Calculated properties

[r2SCAN + spin-orbit coupling] BiOSe (I4/mmm), electrons (remark: The undoped crystal's own electrons and holes change the coefficient by 10 μV/K or more up to 10¹⁸ per cm³ at 600 K and up to 10¹⁹ at 900 K, and the second set's often at heavier doping and lower temperature too. Those values hang on the gap, and on giving electrons and holes the same relaxation time. r2SCAN usually makes a gap too narrow. HSE06 gives these bands a gap of 0.86 eV): Seebeck coefficient at 600 K (doping 1e+18 per cm³) = -331 μV/K, Seebeck coefficient at 600 K (doping 1e+19 per cm³) = -358 μV/K, Seebeck coefficient at 600 K (doping 1e+20 per cm³) = -178 μV/K, Seebeck coefficient at 600 K (doping 1e+21 per cm³) = -51 μV/K
[HSE06 + spin-orbit coupling] triclinic Ag₂AsPSe₄ (P1), p-type carriers: Seebeck coefficient at 600 K (doping 1e+18 per cm³) = 729 μV/K, Seebeck coefficient at 600 K (doping 1e+19 per cm³) = 531 μV/K, Seebeck coefficient at 600 K (doping 1e+20 per cm³) = 334 μV/K, Seebeck coefficient at 600 K (doping 1e+21 per cm³) = 147 μV/K
[HSE06 + spin-orbit coupling] orthorhombic Ag₂BO₂F (Cmcm), mobile electrons: Seebeck coefficient at 600 K (doping 1e+18 per cm³) = -553 μV/K, Seebeck coefficient at 600 K (doping 1e+19 per cm³) = -356 μV/K, Seebeck coefficient at 600 K (doping 1e+20 per cm³) = -171 μV/K, Seebeck coefficient at 600 K (doping 1e+21 per cm³) = -49 μV/K
[HSE06 + spin-orbit coupling] wurtzstannite Cu₂ZnGeS₄, mobile electrons: Seebeck coefficient at 600 K (doping 1e+18 per cm³) = -410 μV/K, Seebeck coefficient at 600 K (doping 1e+19 per cm³) = -224 μV/K, Seebeck coefficient at 600 K (doping 1e+20 per cm³) = -119 μV/K, Seebeck coefficient at 600 K (doping 1e+21 per cm³) = -76 μV/K
[r2SCAN + spin-orbit coupling] orthorhombic RbCdBr₃ (Pnma), mobile electrons: Seebeck coefficient at 600 K (doping 1e+18 per cm³) = -452 μV/K, Seebeck coefficient at 600 K (doping 1e+19 per cm³) = -258 μV/K, Seebeck coefficient at 600 K (doping 1e+20 per cm³) = -96 μV/K
[r2SCAN + spin-orbit coupling] orthorhombic TaFeP (Pnma), p-type carriers (remark: The undoped crystal's own electrons and holes change the coefficient by 10 μV/K or more up to 10²¹ per cm³ at 300 K, up to 10²¹ at 600 K and up to 10²¹ at 900 K, and the second set's often at heavier doping and lower temperature too. Those values, of which some even have their sign reversed, hang on the overlap, and on giving electrons and holes the same relaxation time. r2SCAN can close a real gap. HSE06 gives these bands no gap): Seebeck coefficient at 600 K (doping 1e+18 per cm³) = -6 μV/K, Seebeck coefficient at 600 K (doping 1e+19 per cm³) = -6 μV/K, Seebeck coefficient at 600 K (doping 1e+20 per cm³) = -5 μV/K, Seebeck coefficient at 600 K (doping 1e+21 per cm³) = -3 μV/K
[r2SCAN + spin-orbit coupling] monoclinic TiGe₂O₆ (C2/c), mobile electrons: Seebeck coefficient at 600 K (doping 1e+18 per cm³) = -782 μV/K, Seebeck coefficient at 600 K (doping 1e+19 per cm³) = -584 μV/K, Seebeck coefficient at 600 K (doping 1e+20 per cm³) = -387 μV/K, Seebeck coefficient at 600 K (doping 1e+21 per cm³) = -201 μV/K
[HSE06 + spin-orbit coupling] hexagonal Sr₃Ta₆Si₄O₂₆ (P6̄2m), mobile electrons: Seebeck coefficient at 600 K (doping 1e+18 per cm³) = -679 μV/K, Seebeck coefficient at 600 K (doping 1e+19 per cm³) = -480 μV/K, Seebeck coefficient at 600 K (doping 1e+20 per cm³) = -280 μV/K, Seebeck coefficient at 600 K (doping 1e+21 per cm³) = -82 μV/K
[r2SCAN + spin-orbit coupling] tetragonal CaPtSi₃ (I4mm), mobile electrons (remark: The undoped crystal's own electrons and holes change the coefficient by 10 μV/K or more up to 10²¹ per cm³ at 300 K, up to 10²¹ at 600 K and up to 10²¹ at 900 K, and the second set's often at heavier doping and lower temperature too. Those values hang on the overlap, and on giving electrons and holes the same relaxation time): Seebeck coefficient at 600 K (doping 1e+18 per cm³) = -2 μV/K, Seebeck coefficient at 600 K (doping 1e+19 per cm³) = -2 μV/K, Seebeck coefficient at 600 K (doping 1e+20 per cm³) = -2 μV/K, Seebeck coefficient at 600 K (doping 1e+21 per cm³) = -3 μV/K
[HSE06 + spin-orbit coupling] monoclinic Rb₂GeS₃ (C2/m), mobile electrons: Seebeck coefficient at 600 K (doping 1e+18 per cm³) = -611 μV/K, Seebeck coefficient at 600 K (doping 1e+19 per cm³) = -413 μV/K, Seebeck coefficient at 600 K (doping 1e+20 per cm³) = -223 μV/K, Seebeck coefficient at 600 K (doping 1e+21 per cm³) = -68 μV/K
[r2SCAN + spin-orbit coupling] triclinic C₆H₈AgIN₂ (P1̄), mobile electrons: Seebeck coefficient at 600 K (doping 1e+18 per cm³) = -694 μV/K, Seebeck coefficient at 600 K (doping 1e+19 per cm³) = -496 μV/K, Seebeck coefficient at 600 K (doping 1e+20 per cm³) = -298 μV/K, Seebeck coefficient at 600 K (doping 1e+21 per cm³) = -107 μV/K
[HSE06 + spin-orbit coupling] tetragonal In₂Te₅ (I4/m), mobile electrons: Seebeck coefficient at 600 K (doping 1e+18 per cm³) = -607 μV/K, Seebeck coefficient at 600 K (doping 1e+19 per cm³) = -410 μV/K, Seebeck coefficient at 600 K (doping 1e+20 per cm³) = -229 μV/K, Seebeck coefficient at 600 K (doping 1e+21 per cm³) = -90 μV/K
[HSE06 + spin-orbit coupling] orthorhombic BaLaAuO₃ (Cmcm), mobile electrons: Seebeck coefficient at 600 K (doping 1e+18 per cm³) = -639 μV/K, Seebeck coefficient at 600 K (doping 1e+19 per cm³) = -441 μV/K, Seebeck coefficient at 600 K (doping 1e+20 per cm³) = -243 μV/K, Seebeck coefficient at 600 K (doping 1e+21 per cm³) = -60 μV/K
[r2SCAN + spin-orbit coupling] orthorhombic Mg₂ZnSeS₂ (Cmc2₁), p-type carriers: Seebeck coefficient at 600 K (doping 1e+18 per cm³) = 704 μV/K, Seebeck coefficient at 600 K (doping 1e+19 per cm³) = 506 μV/K, Seebeck coefficient at 600 K (doping 1e+20 per cm³) = 312 μV/K, Seebeck coefficient at 600 K (doping 1e+21 per cm³) = 144 μV/K
[r2SCAN + spin-orbit coupling] Ni2In-type SrH₂, mobile electrons: Seebeck coefficient at 600 K (doping 1e+18 per cm³) = -600 μV/K, Seebeck coefficient at 600 K (doping 1e+19 per cm³) = -402 μV/K, Seebeck coefficient at 600 K (doping 1e+20 per cm³) = -212 μV/K, Seebeck coefficient at 600 K (doping 1e+21 per cm³) = -69 μV/K
[HSE06 + spin-orbit coupling] monoclinic RbGaH₂AsO₄F₃ (C2/c), mobile electrons: Seebeck coefficient at 600 K (doping 1e+18 per cm³) = -501 μV/K, Seebeck coefficient at 600 K (doping 1e+19 per cm³) = -306 μV/K, Seebeck coefficient at 600 K (doping 1e+20 per cm³) = -130 μV/K
[r2SCAN + spin-orbit coupling] orthorhombic Mg₂ZnSe₂S (Cmc2₁), p-type carriers: Seebeck coefficient at 600 K (doping 1e+18 per cm³) = 659 μV/K, Seebeck coefficient at 600 K (doping 1e+19 per cm³) = 462 μV/K, Seebeck coefficient at 600 K (doping 1e+20 per cm³) = 271 μV/K, Seebeck coefficient at 600 K (doping 1e+21 per cm³) = 116 μV/K
[r2SCAN + spin-orbit coupling] trigonal Pd₃P₂S₈ (P3̄m1), mobile electrons: Seebeck coefficient at 600 K (doping 1e+18 per cm³) = -695 μV/K, Seebeck coefficient at 600 K (doping 1e+19 per cm³) = -497 μV/K, Seebeck coefficient at 600 K (doping 1e+20 per cm³) = -301 μV/K, Seebeck coefficient at 600 K (doping 1e+21 per cm³) = -126 μV/K
[HSE06 + spin-orbit coupling] tetragonal Ag₂CdO₄ (I4₁/amd), mobile electrons: Seebeck coefficient at 600 K (doping 1e+18 per cm³) = -708 μV/K, Seebeck coefficient at 600 K (doping 1e+19 per cm³) = -510 μV/K, Seebeck coefficient at 600 K (doping 1e+20 per cm³) = -311 μV/K, Seebeck coefficient at 600 K (doping 1e+21 per cm³) = -116 μV/K
[r2SCAN + spin-orbit coupling] rhombohedral ZnGeF₆ (R3̄), mobile electrons: Seebeck coefficient at 600 K (doping 1e+18 per cm³) = -504 μV/K, Seebeck coefficient at 600 K (doping 1e+19 per cm³) = -308 μV/K, Seebeck coefficient at 600 K (doping 1e+20 per cm³) = -131 μV/K
[HSE06 + spin-orbit coupling] monoclinic ZrTiSe₄ (P2/m), p-type carriers: Seebeck coefficient at 600 K (doping 1e+18 per cm³) = 135 μV/K, Seebeck coefficient at 600 K (doping 1e+19 per cm³) = 249 μV/K, Seebeck coefficient at 600 K (doping 1e+20 per cm³) = 152 μV/K, Seebeck coefficient at 600 K (doping 1e+21 per cm³) = 51 μV/K
[HSE06 + spin-orbit coupling] HfTe5 (Cmcm), holes: Seebeck coefficient at 600 K (doping 1e+18 per cm³) = -77 μV/K, Seebeck coefficient at 600 K (doping 1e+19 per cm³) = 4 μV/K, Seebeck coefficient at 600 K (doping 1e+20 per cm³) = 118 μV/K
[HSE06 + spin-orbit coupling] tetragonal Cu₄SiP₈ (I4₁/a), mobile electrons: Seebeck coefficient at 600 K (doping 1e+18 per cm³) = -667 μV/K, Seebeck coefficient at 600 K (doping 1e+19 per cm³) = -469 μV/K, Seebeck coefficient at 600 K (doping 1e+20 per cm³) = -278 μV/K, Seebeck coefficient at 600 K (doping 1e+21 per cm³) = -108 μV/K
[HSE06 + spin-orbit coupling] rhombohedral Cu₃NbTe₃Se (R3m), mobile electrons: Seebeck coefficient at 600 K (doping 1e+18 per cm³) = -687 μV/K, Seebeck coefficient at 600 K (doping 1e+19 per cm³) = -489 μV/K, Seebeck coefficient at 600 K (doping 1e+20 per cm³) = -293 μV/K, Seebeck coefficient at 600 K (doping 1e+21 per cm³) = -112 μV/K